At the r²SCAN+rVV10//rev-vdW-DF2 level, the reaction SiH(CH3)3* → SiH(CH3)2* + CH3* on Mo(110) precovered with 10.7 O per nm² (1.12 nm² cell) (remark: the same calculation in rev-vdW-DF2 missed its lab check on clean surfaces' barriers; the layer has a lower arrangement that the search missed; a lower path, on which other bonds change too, may exist; the clean surface's value is doubtful; further bonds break past the saddle) shows a ΔΔE_TS (covered − clean, each vs. gas phase) of 0.41 eV.
At the RPBE//rev-vdW-DF2 level, the reaction Ru(CH2CHCH2)2(cod)* → Ru(CH2CHCH2)(CH2CHCH)(cod)* + H* on Ru(0001) precovered with 7.5 CO per nm² (1.59 nm² cell, cod: 1,5-cyclooctadiene) (remark: the clean surface's value is doubtful) shows a ΔΔE_TS (covered − clean, each vs. gas phase) of 1.72 eV.
At the r²SCAN+rVV10//rev-vdW-DF2 level, the reaction of adsorbed IrCl(CO)₃ with adsorbed B to give adsorbed Ir(CO)₃ and adsorbed BCl on Ir(111) pre-covered with 21.3 B atoms per nm² (1.03 nm² of surface per periodic cell) (remark: the same calculation in rev-vdW-DF2 missed its lab check on clean surfaces' barriers; the search may have missed a lower arrangement of the layer) shows a ΔΔE_TS (covered − clean, each vs. gas phase) of 2.26 eV.
According to RPBE//rev-vdW-DF2, SiH₃N(CH₃)₂* splitting into N(CH₃)₂* and SiH₃* on the (111) facet of C54-TiSi₂, Si-terminated, with 8.8 Si per nm² preadsorbed (1.36 nm² of surface per periodic cell) (remark: it binds differently on the clean surface; the clean surface's value is doubtful) has a ΔΔE_TS (covered − clean, each vs. gas phase) of 0.51 eV.
At the optB88-vdW//rev-vdW-DF2 level, the reaction Rh(C2H4)2(acac)* → Rh(C2H4)2* + acac* on Rh(211) precovered with 4.5 Si per nm² (1.78 nm² cell, acac: acetylacetonate) (remark: the same calculation in rev-vdW-DF2 missed its lab check on clean surfaces' barriers; it binds differently on the clean surface) shows a ΔΔE_TS (covered − clean, each vs. gas phase) of -0.01 eV.
At the r²SCAN+rVV10//rev-vdW-DF2 level, Co(CH₂CHCH₂)(CO)₃* → Co(CH₂CHCH₂)(CO)₂* + CO* on Si-terminated CoSi₂(111) with 5.4 CH₃ nm⁻² preadsorbed (1.49 nm² of surface per periodic cell) (remark: the same calculation in rev-vdW-DF2 missed its lab check on clean surfaces' barriers; the surface itself rearranges; only an estimate, as no saddle converged; it binds differently on the clean surface) shows a ΔΔE_TS (covered − clean, each vs. gas phase) of -0.27 eV.